Calculated properties

A 2D form of ordered GaSe0.5S0.5 was studied in DFT-LDA (remark: doubtful), where its IP equals 6.2 eV.

Within DFT (PBE), a sheet of SnGeBi4Te8 is found to have an IP of 5.0 eV.

A 2D form of ordered W0.5Mo0.5STe was studied in HSE06@PBE, where its IP equals 5.2 eV.

Within DFT (PBEsol), a 2D form of PtSe2 (platinum selenide) is found to have an IP of 5.7 eV.

Within DFT (PBE), a 2D form of PTeAsSe2 (remark: doubtful) is found to have an IP of 4.6 eV.

Within rev-vdW-DF2, a 2D form of ordered W0.5Mo0.5Se1.5Te0.5 (uniaxially strained by +1.5% along a shortest lattice vector) (remark: doubtful) is found to have an IP of 5.5 eV.

A 2D form of Ge2Bi3SbTe8 (isotropic in-plane strain of +1.5%) was studied in DFT (PBE), where its IP equals 5.1 eV.

Within revPBE+D3(BJ), a 2D form of BiSbS3 is found to have an IP of 5.6 eV.

Within HSE03, a 2D form of WTeSe (isotropic in-plane strain of +1.5%) is found to have an IP of 5.1 eV.

A 2D form of GeBi2Te4 (isotropic in-plane strain of +3%) was studied in DFT (r2SCAN), where its IP equals 5.5 eV.

Within HSE06@PBE, a 2D form of ordered As2S1.5Se1.5 (isotropic in-plane strain of -1%) (remark: doubtful) is found to have an IP of 5.5 eV.

Within DFT (r2SCAN), a sheet of WSe2 is found to have an IP of 5.3 eV.